Calculated properties

Formula	Case	Functional	Remark	Result
single H2O molecule on freestanding graphene with a pore formed by removing one six-carbon ring and substituting O for the 6 edge atoms	physically adsorbed	r2SCAN+rVV10	-	vertical distance from the center of mass (COM) to the sheet's midplane 1.59 Å; lateral dist. from CoM to defect center 0.00 Å; angle between the line from the molecule's O to the mean of its H and the normal that points away from the sheet 178 degrees; net Bader charge on the molecule 0.00 e; shortest H(molecule)–O(sheet) distance 2.31 Å; longest O-H bond length in the molecule 0.967 Å
one HF molecule on free-standing monolayer h-BN with a divacancy	dissociated and chemisorbed	r2SCAN+rVV10	bonds of the sheet break open; one such state, which may not be the lowest	vertical distance from the center of mass (COM) to the sheet's midplane 0.01 Å; lateral dist. from CoM to defect center 0.76 Å; Bader charge of the molecule's atoms together -0.31 e; shortest H(molecule)–N(sheet) distance 1.07 Å; shortest F(molecule)–B(sheet) distance 1.49 Å; F-H distance between the molecule's formerly bonded atoms 2.044 Å
one NH3 molecule on free-standing pristine hexagonal bilayer SiO2	in its well within the opening	r2SCAN+rVV10	-	vertical distance from the center of mass (COM) to the sheet's midplane 0.32 Å; acute angle between the line from the molecule's N to the mean of its H and the sheet's normal 77 degrees; net Bader charge on the molecule 0.00 e; shortest H(molecule)–O(sheet) distance 2.22 Å; shortest H(molecule)–Si(sheet) distance 2.69 Å; shortest N(molecule)–Si(sheet) distance 3.18 Å
one H2O molecule on free-standing pristine monolayer 1H-MoS2	in its physisorption well	r2SCAN+rVV10	-	vertical distance from the center of mass (COM) to the sheet's midplane 4.56 Å; angle between the line from the molecule's O to the mean of its H and the normal that points away from the sheet 148 degrees; net Bader charge on the molecule -0.01 e; shortest H(molecule)–S(sheet) distance 2.67 Å; longest O-H bond length in the molecule 0.966 Å; largest atomic shift in the 2D host lattice 0.00 Å